Computed values

CaMg₆ZnO₈ (P4/mmm)
functional: r2SCAN
computed energy gap: 3.75 eV

GaHfF₅ (C2/c)
functional: r²SCAN shifted to the HSE06 gap
long-wavelength index of refraction: 1.60
ε∞: 2.57
refractive index at a wavelength of 589 nm: 1.63
birefringence in the long-wavelength limit: 0.026
optical anisotropy Δn (589 nm): 0.027
Abbe number: 32

V₃W₂Mo₃ (Immm)
functional: r2SCAN
V–Mo nearest-neighbor distance: 2.65 Å
W–Mo nearest-neighbor distance: 2.66 Å

ScTa2Ru (Immm)
functional: r2SCAN
modulus of the tantalum nuclear quadrupole coupling e²Qq/h: 1003 MHz
frequency of the uppermost Ta NQR line: 215 MHz
electric field gradient (EFG) Vzz at ruthenium nuclei: -4.61 ×10²¹ V/m²
electric field gradient asymmetry η at the ruthenium nucleus: 0.61
modulus of the ruthenium nuclear quadrupole coupling e²Qq/h: 51.3 MHz
frequency of the uppermost Ru NQR line: 14.5 MHz

Pd₃PtSe₈ (R3̄m)
functional: r²SCAN+rVV10
average partial charge on palladium by Bader partitioning: 0.31 e
average partial charge on platinum by Bader partitioning: 0.19 e
average partial charge on selenium by Bader partitioning: -0.14 e

MnPuF₆ (Fm3̄m)
functional: r²SCAN+U
Mn–F nearest-neighbor distance: 2.07 Å
Pu–F nearest-neighbor distance: 2.16 Å

Cs2Rb2PtO4 (C2/m)
functional: HSE06
computed energy gap: 1.46 eV

CaRh2P2 (P-3m1)
functional: r2SCAN
average partial charge on calcium by Bader partitioning: 1.40 e
average partial charge on rhodium by Bader partitioning: -0.23 e
average partial charge on phosphorus by Bader partitioning: -0.47 e

MgNbNi₆ (P4/mmm)
functional: r2SCAN
magnetisation μ0M: 0.060 T
spin polarisation P(EF): -81 %

FrKTe₄ (P4/mmm)
functional: r²SCAN+rVV10
unscreened Drude plasma energy: 6.60 eV
minimum unscreened ħω_p over polarizations: 0.24 eV
lowest bulk plasmon energy: 4.18 eV
photon-energy span of the clear window above the plasmon: 0.38 eV
plasmonic quality factor −ε1/ε2 at 633 nm: 10
solar-weighted absorptance of an optically thick sample: 32 %

CeNi₄B (P6/mmm)
functional: r2SCAN
volume dependence of the magnetic moment, ∂ln m/∂ln V: 19.3
incompressibility K: 168 GPa

CaMnNiAs₂ (I4̄m2)
functional: r2SCAN
resistivity–mean free path product along the worst axis: 20.2 ×10⁻¹⁶ Ω m²
transport spin polarisation: 63 %

CaNiAl₃ (Pnma)
functional: r2SCAN
dip position in the reflection spectrum: 530 nm
R at the reflectance dip: 51 %

Ti₃GaC₂ (P6₃/mmc)
functional: r2SCAN
Ti 3d electron count per atom (filled states): 2.8
Ti 3d-band center vs. EF (occupied states): -2.62 eV
Ga 4s electron count per atom (filled states): 1.2
Ga 4s-band center vs. EF (occupied states): -5.83 eV
Ga 4p electron count per atom (filled states): 2.3
Ga 4p-band center vs. EF (occupied states): -2.43 eV

Mg3Hf2TiN6 (C2/m)
functional: r2SCAN
electron effective mass: 0.50 m0

AgBiF4 (I41md)
functional: r2SCAN
volume: 18.3 Å³/atom

CeNiGa (Pnma)
functional: r2SCAN
total magnetic moment per atom: 0.00 Bohr magnetons per atom

C12H20N4O12P4 (P-1)
functional: r²SCAN+rVV10 shifted to the HSE06 gap
refractive index n at 43° from [010] (λ = 589 nm): 1.53
real part of the refractive index at 589 nm with the electric field 29° off the a axis: 1.71
index of refraction at 589 nm for light polarized 31° from the c-axis: 1.74

Ti₂Se₃ (P2₁/m)
functional: r2SCAN
Ti 3d electron count per atom (filled states): 2.8
Ti 3d-band center vs. EF (occupied states): -2.51 eV
Se 4p electron count per atom (filled states): 4.6
Se 4p-band center vs. EF (occupied states): -3.62 eV

Cr2ZrTaO8 (Cmmm)
functional: r²SCAN+U
bulk modulus: 227 GPa

Ag₃Zn₇ (C2/m)
functional: r2SCAN
remark: metallic, and in good metals electrons carry most of the heat
bulk-to-shear modulus ratio: 3.61
longitudinal acoustic velocity: 4.00 km s⁻¹
transverse sound velocity: 1.80 km s⁻¹
average elastic wave velocity vm: 2.03 km s⁻¹
TD: 245 K
minimum lattice thermal conductivity: 0.70 W/m·K

Ca₂Pt₆GaB (R3̄m)
functional: r2SCAN
lightness (L*): 79
color coordinate a*: -1
CIE 1976 b* coordinate: -1
CIELAB chroma C*: 1

Nb₂BSb (P6₃/mmc)
functional: r2SCAN
resistivity–mean free path product along the worst axis: 31.1 ×10⁻¹⁶ Ω m²

HfMnFe₄ (F4̄3m)
functional: r²SCAN + SOC
spin magnetization: 1.67 T

Sc₃Pu(BO₃)₄ (C2)
functional: r2SCAN
E_f: -3.23 eV atom⁻¹

C₉H₁₃NO₆ (P2₁)
functional: r²SCAN+rVV10
volume: 8.6 Å³/atom

BaBiO(BO₃) (Pnma)
functional: HSE06
computed energy gap: 5.00 eV

BaRuZnP (P4/nmm)
functional: r2SCAN
imaginary part of the dielectric constant due to interband transitions at 0.5 eV: 28
imaginary part of the dielectric constant due to interband transitions at 0.75 eV: 22
imaginary part of the dielectric constant due to interband transitions at 1 eV: 21
imaginary part of the dielectric constant due to interband transitions at 1.25 eV: 24
imaginary part of the dielectric constant due to interband transitions at 1.5 eV: 16
imaginary part of the dielectric constant due to interband transitions at 2 eV: 13

Rb₃UPu₂S₆ (C2/m)
functional: r²SCAN+rVV10
volume: 28.4 Å³/atom

CrTiV₂O₁₀ (P4̄m2)
functional: r²SCAN+rVV10
electric field gradient (EFG) Vzz at chromium nuclei: 3.48 ×10²¹ V/m²
electric field gradient asymmetry η at the chromium nucleus: 0.00
modulus of the chromium nuclear quadrupole coupling e²Qq/h: 12.6 MHz
frequency of the uppermost Cr NQR line: 6.30 MHz
electric field gradient (EFG) Vzz at titanium nuclei: 2.87 ×10²¹ V/m²
electric field gradient asymmetry η at the titanium nucleus: 0.00

CsCo₂PdCl₈ (R3̄)
functional: r²SCAN+U+rVV10
μ_Co: 2.53 μB
μ_Pd: -0.52 μB

Ca₃MgIn (Cmcm)
functional: r2SCAN
dip position in the reflection spectrum: 460 nm
R at the reflectance dip: 47 %